Task: estimate the r2SCAN-D4//ωB97X-D3(BJ) result for gaseous MnO3 (name: manganese trioxide) (remark: not checked against measurements; the double hybrid and the other functionals disagree).
Answer: adiabatic ionization energy (the cation is rearranged) 11.29 eV and anion vertical detachment energy 3.22 eV

Q: What does PBEsol ΔSCF on r2SCAN+rVV10 geometries give for a Mg atom (in HMgO; bonded to O, and to 3 O of the surface) of the adsorbed product of the step O-Mg(C5H5)* + H2O → O-Mg(OH)* + CpH (earlier: MgCp2 binds at O-H and loses Cp as CpH) on hydroxylated MgO(111), with 13.1 bridging OH per nm² (coverage 1.09 per nm²) (remark: its lab check passed, but had no case like this; the product may have lower forms)?
A: The core-level Mg 2p3/2 binding-energy shift (relative to the substrate's own line) is 0.89 eV.

Task: estimate the HSE06 ΔSCF on r2SCAN geometries result for an In atom (neighbours O at 2.04, 2.09, 2.09 and 2.12 Å; nearest metal Zn at 3.02 Å; 2.4 Å from the defect) at an O vacancy (charge +2; the missing O was bonded to 2 In and 2 Zn; nearest metals Zn at 2.0 Å, Zn at 2.4 Å, In at 2.4 Å, In at 2.7 Å and Zn at 3.0 Å) in amorphous indium gallium zinc oxide with an atomic ratio of In:Ga:Zn = 5:1:6 (remark: not checked against measurements; a learned potential made the glass; without the cell's charged background, about 0.2 eV higher per unit of positive charge).
Answer: core-level In 3d binding-energy shift (relative to its element's mean in the defect-free film) 0.58 eV

Task: estimate the r2SCAN meta-GGA result for Al on Si's site in beta-Si3N4 [P63/m] (charge -1, Cs symmetry, atom: the defect's Al, with 4 N as neighbours).
Answer: on-site force constant (stiffest axis, with all other atoms held) 29.2 eV/Å², on-site force constant (middle axis, with all other atoms held) 26.4 eV/Å² and on-site force constant (softest axis, with all other atoms held) 23.9 eV/Å²

Task: estimate the r2SCAN+rVV10//rev-vdW-DF2 result for the Al3Ni2 (10-10) surface [P-3m1] (outer planes as cut: Al/AlNi/AlNi/Al at depths of 0.0/1.2/2.3/3.5 Å, axes: 4.0 × 4.0 × 4.9 Å) (remark: not checked against measurements).
Answer: work function 4.01 eV

Task: estimate the transition-state theory on r2SCAN+rVV10 result for tetrakis(dimethylamido)hafnium adsorbed on a full inhibitor layer of aniline (bound by aniline → C6H6N* + ½ H2; 2.0 per nm²), less one molecule per cell, on bare W(110) (1.48 nm² cell) (remark: not checked against measurements; with estimated vibrations).
Answer: Arrhenius activation energy of molecular desorption (250 °C) 2.58 eV, log10 of the prefactor of molecular desorption in s⁻¹ (250 °C) 23.7, log10 of the rate constant of molecular desorption in s⁻¹ (150 °C) -7.1, log10 of the rate constant of molecular desorption in s⁻¹ (250 °C) -1.2 and log10 of the rate constant of molecular desorption in s⁻¹ (350 °C) 2.8

Task: estimate the r2SCAN ΔSCF on r2SCAN+rVV10 geometries result for a C atom (in a molecule with no bond to the surface; bonded to 2 H, O and C) of intact adsorbed BuOH on α-cristobalite SiO2(101) with 4.9 Q³ silanols/nm² (surface coverage 0.61 nm⁻²) (remark: its lab check passed, but had no case like this).
Answer: core-level C 1s binding energy (from the vacuum level of the adsorbate-free surface, calibrated to one measured line) 292.27 eV

Task: estimate the optB88-vdW//rev-vdW-DF2 result for the reaction Ir(EtCp)(cod)* → Ir(EtCp)* + cod* on Al/Ir-terminated IrAl(110) (cod: 1,5-cyclooctadiene) (remark: the same calculation in rev-vdW-DF2 missed its lab check; the path may rise further; only an estimate, as no saddle converged).
Answer: activation barrier from the adsorbed reactant 1.28 eV and energy of the transition state relative to the gas-phase reactant 0.14 eV

Task: estimate the rev-vdW-DF2//r2SCAN+rVV10 result for the reaction [C4H9S]* + HfCl4 → Cl* + [C4H9S]HfCl3 at a full inhibitor layer of butanethiol (bound by BuSH + OH* → C4H9S* + H2O; 3.1 per nm²) on amorphous Ta2O5 with 4.7×10¹⁴ OH/cm² (simulation cell cross-section 1.27 nm²) (remark: not checked against measurements; a lower path may exist; from a constrained structure, not a true saddle; one patch of a glass that a learned potential made; the products lie above the transition state; the slab has a lower form; the top may be a constrained point on the way into the layer).
Answer: transition-state energy (relative to the separated reactants) -0.23 eV

Q: What does RPBE on r2SCAN geometries give for Ni migration by the vacancy mechanism in TiSi2 [Fddd] (on Ti's site, paired with a vacancy of Ti, axes a < b < c) (remark: the same calculation in r2SCAN missed its lab check; an upper bound; may be too low, as another hop didn't converge)?
A: The activation energy of diffusion at a fixed vacancy concentration is 3.40 eV.

Task: estimate the scalar-relativistic ωB97M-V result for the aluminum–sulfur neutral-atom pair in isolation (lowest state found, impact parameter b = 0, vs. Ecm) (remark: not checked against measurements).
Answer: distance of closest approach (at 1000 eV) 0.4034 Å and distance of closest approach (at 3000 eV) 0.2438 Å

Q: What does r2SCAN meta-GGA give for TiN [Fm-3m] (tensile axis ∥ [210], all other σij = 0)?
A: The Young's modulus (at small strain) is 516 GPa.

Q: What does r2SCAN meta-GGA give for orthorhombic HfO2 (Pca21, No. 29) with 6.25% of its cations replaced by Sr, one (001) cation plane being filled before the adjacent one is started, and 3.12% of its O sites left vacant to balance the charge (0 GPa, relaxed Hf30Sr2O62 supercell, single domain, 1-axis on the long axis, 3-axis on the polarization vector as defined from cubic fluorite) (remark: not checked against measurements)?
A: The piezoelectric constant d33 is -1.0 pm/V, the piezoelectric constant d31 is -2.0 pm/V, the piezoelectric constant d32 is -4.7 pm/V, the piezoelectric constant d15 is -3.1 pm/V, the piezoelectric constant d24 is 6.0 pm/V and the piezoelectric constant d33,f of a clamped film (along c) is -2.98 pm/V.

Task: estimate the r2SCAN + T-matrix and Boltzmann transport result for Ga_Al in alpha-Al2O3 [R-3c] (neutral, defect concentration 1 × 10²⁰ cm⁻³) (remark: this method missed its lab check).
Answer: mean phonon-defect scattering rate from the mass change alone (2 THz) 0.20 ns⁻¹, mean phonon-defect scattering rate from the mass change alone (3 THz) 1.4 ns⁻¹, mean phonon-defect scattering rate from the mass change alone (4 THz) 6.7 ns⁻¹, mean phonon-defect scattering rate from the mass change alone (6 THz) 120 ns⁻¹, mean phonon-defect scattering rate from the mass change alone (8 THz) 87 ns⁻¹ and mean phonon-defect scattering rate from the mass change alone (12 THz) 39 ns⁻¹

Task: estimate the HSE06 on r2SCAN+rVV10 geometries result for a free-standing (110) film of 5 cation layers cut from zinc blende (F-43m) ZnO (indexed on a 4.5 × 4.5 × 4.5 Å cell, bare) (remark: not checked against measurements; the k-mesh can miss a band edge).
Answer: ionisation energy (mean of both faces) 6.86 eV, electron affinity (mean of both faces) 4.04 eV and calculated band gap (counting any surface states) 2.83 eV

Task: estimate the ωB97M-V//ωB97X-D3(BJ) result for GeFCl⁻(g) → GeCl(g) + F⁻(g) (remark: not checked against measurements).
Answer: dissociation energy at 0 K 3.19 eV

Q: What does r2SCAN+rVV10 give for a free-standing (100) film of 6 cation layers cut from monoclinic (P21/c) HfO2 (with 1 × (3 O replaced by 2 N) on each face per 27 Å² cell) (remark: not checked against measurements)?
A: The mean bond length in cation layer 1 (counted from the face with the higher vacuum level) is 2.045 Å, the mean bond length in cation layer 2 (counted from the face with the higher vacuum level) is 2.139 Å, the mean bond length in cation layer 3 (counted from the face with the higher vacuum level) is 2.127 Å, the mean bond length in cation layer 4 (counted from the face with the higher vacuum level) is 2.126 Å, the mean bond length in cation layer 5 (counted from the face with the higher vacuum level) is 2.141 Å and the mean bond length in cation layer 6 (counted from the face with the higher vacuum level) is 2.041 Å.

Q: What does scalar-relativistic CCSD(T) give for the argon–rhodium neutral-atom pair in isolation (lowest state found, E(AB) − E(A) − E(B)) (remark: not checked against measurements)?
A: The interaction energy (1.3 Å apart) is 30.79 eV, the interaction energy (1.4 Å apart) is 20.25 eV, the interaction energy (1.5 Å apart) is 13.26 eV, the interaction energy (1.6 Å apart) is 8.617 eV, the interaction energy (1.8 Å apart) is 3.293 eV and the interaction energy (2 Å apart) is 1.448 eV.

Task: estimate the ωB97X-D3(BJ) result for gaseous SiH2(CF3)⁻ (singlet, anion of: dihydrido(trifluoromethyl)silicon).
Answer: Si-H distance (center to ligand) 1.531 Å, Si-C distance 1.983 Å, C-Si-H angle 92 degrees and H-Si-H angle 95 degrees

Task: estimate the RPBE//rev-vdW-DF2 result for atomic Zr adsorbed on Si-terminated ZrSi2(021) (axes c < a < b) (remark: the same calculation in rev-vdW-DF2 missed its lab check).
Answer: formation energy (against Zr(s)) -0.44 eV

Q: What does r2SCAN + Boltzmann transport with a constant mean free path give for D019 Ir3Mo (cell and coordinates from the r²SCAN meta-GGA) (remark: not checked against measurements)?
A: The transverse orbital magnetoresistance Δρ/ρ (averaged over three axes, with field times mean free path at 100 T nm) is 0.84 %, the transverse orbital magnetoresistance Δρ/ρ (averaged over three axes, with field times mean free path at 1000 T nm) is 29 %, the longitudinal orbital magnetoresistance Δρ/ρ (averaged over three axes, with field times mean free path at 100 T nm) is 0.20 % and the longitudinal orbital magnetoresistance Δρ/ρ (averaged over three axes, with field times mean free path at 1000 T nm) is 4.6 %.

Task: estimate the LAK on r2SCAN geometries result for an O atom (bonded to 1 In and 2 Ga; 3.03 Å from the defect) at interstitial H (charge -1; as H on metal; nearest metals Ga at 1.6 Å, Ga at 2.1 Å, Zn at 2.9 Å, Ga at 3.2 Å and Ga at 3.2 Å) in amorphous indium gallium zinc oxide with an atomic ratio of In:Ga:Zn = 2:1:2 (remark: such values missed their lab check; a learned potential made the glass; usually not the lowest form at this charge; the sign means little, as η is near 1).
Answer: quadrupole coupling C_Q of ¹⁷O 4.50 MHz

Q: What does r2SCAN ΔSCF give for an O atom (neighbours Ga at 1.93 Å (which has 4 O), In at 2.02 Å (5 O), In at 2.09 Å (5 O); 2.4 Å from the defect) at an O vacancy holding two H (charge 0; as two H on metals; the missing O was bonded to 2 In, 1 Ga and 1 Zn; nearest metals Ga at 2.2 Å, Zn at 2.2 Å, In at 2.2 Å, In at 2.3 Å and In at 3.6 Å) in amorphous indium gallium zinc oxide with an atomic ratio of In:Ga:Zn = 10:1:1 (remark: not checked against measurements; a learned potential made the glass)?
A: The core-level O 1s binding-energy shift (relative to its element's mean in the defect-free film) is -0.03 eV.

Q: What does r2SCAN+rVV10 give for a gain peak (mostly the Si-H stretch of SiH3 bonded to Si) in the infrared difference spectrum (after less before, reacting groups only, field normal to the surface, 20 cm-1 line width) of the step SiH4(g) → SiH3* + H* (at an atom of a step's edge and the lower terrace's nearest (bare Si and bare C); with very narrow terraces) on otherwise H-covered 4H-SiC(000-1) with bilayer steps (supercell cross-section 2.6 nm²) (remark: the product may have lower forms)?
A: The harmonic wavenumber is 2157 cm-1.